gas-phase ion-pair formation e⁻ + Ni(CO)3(CNMe) → Ni(CO)3⁺ + CNMe⁻ (as loosely held pieces) + e⁻, CNMe: methyl isocyanide by PBE0-D3(BJ)//ωB97X-D3(BJ) (remark: not checked against measurements; the double hybrid and the other functionals disagree) → 0 K thermochemical limit for the reaction 9.43 eV